Simulation summary

- amorphous phase of In-Ga-Zn-O with 1:4:1 cation stoichiometry, Ga atom (neighbours O at 1.89, 1.91, 1.99 and 2.06 Å; H at 1.58 Å; nearest metal In at 2.99 Å; 1.58 Å from the defect) at an O vacancy holding one H (charge -1; as H on metal; the missing O was bonded to 2 Ga; nearest metals Ga at 1.9 Å, Ga at 2.3 Å, Zn at 2.6 Å, Ga at 2.9 Å and Zn at 3.0 Å): r2SCAN meta-GGA (remark: such values missed their lab check; a learned potential made the glass; metals trap two of the electrons, and in HSE06 such forms are almost never as stable as charge +1) gallium-71 quadrupolar coupling C_Q -20.0 MHz, EFG asymmetry parameter η 0.10
- amorphous Ga2O3, Ga atom (bonded to 4 O; 3.21 Å from the defect) at an O vacancy with one H 2.6 Å away (charge -1; as H on metal; the missing O was bonded to 4 Ga; the metals nearest to the vacant site are Ga at 1.5 Å, Ga at 1.8 Å, Ga at 2.3 Å, Ga at 2.3 Å and Ga at 3.3 Å): r2SCAN meta-GGA (remark: such values missed their lab check; a learned potential made the glass; metals trap two of the electrons) gallium-71 quadrupolar coupling C_Q -8.1 MHz, EFG asymmetry parameter η 0.23
- indium gallium oxide (amorphous, 1 In per 5 Ga), Ga atom (neighbours O at 1.82, 1.83, 1.83 and 1.84 Å; nearest metal Ga at 2.83 Å; 2.02 Å from the defect) at an O vacancy (charge +2; the missing O was bonded to 3 Ga; nearest metals Ga at 2.0 Å, Ga at 2.0 Å, Ga at 2.3 Å, Ga at 2.8 Å and Ga at 3.0 Å): r2SCAN meta-GGA (remark: such values missed their lab check; a learned potential made the glass) gallium-71 quadrupolar coupling C_Q 23.6 MHz, EFG asymmetry parameter η 0.62
- amorphous Ga-Zn oxide (Ga:Zn = 2:1), Ga atom (bonded to 4 O; to 5 O without the defect; 3.49 Å from the defect) at an O vacancy (charge +2; the missing O was bonded to 2 Ga and 1 Zn; nearest metals Zn at 1.8 Å, Ga at 2.1 Å, Ga at 2.6 Å, Zn at 3.0 Å and Ga at 3.3 Å): HSE06 on r²SCAN geometries (remark: such values missed their lab check; a learned potential made the glass; the sign means little, as η is near 1) gallium-71 quadrupolar coupling C_Q -16.9 MHz
- gallium zinc oxide (amorphous, 5 Ga per 1 Zn), Ga atom (bonded to 5 O; 3.49 Å from the defect) at an O vacancy holding two H (charge 0; as two H on metals; the missing O was bonded to 3 Ga; nearest metals Ga at 1.7 Å, Ga at 1.9 Å, Ga at 2.3 Å, Ga at 3.3 Å and Ga at 3.4 Å): HSE06 on r²SCAN geometries (remark: such values missed their lab check; a learned potential made the glass) gallium-71 quadrupolar coupling C_Q 10.3 MHz
- indium gallium oxide (amorphous, 1 In per 2 Ga), Ga atom (bonded to 4 O; 3.71 Å from the defect) at an O vacancy holding one H (charge -1; as H on metal; the missing O was bonded to 3 Ga; nearest metals Ga at 1.6 Å, Ga at 2.1 Å, Ga at 2.9 Å, In at 3.1 Å and In at 3.4 Å): LAK on r²SCAN geometries (remark: such values missed their lab check; a learned potential made the glass; metals trap two of the electrons, and in HSE06 such forms are almost never as stable as charge +1; includes a lasting rearrangement of the glass) gallium-71 quadrupolar coupling C_Q -14.8 MHz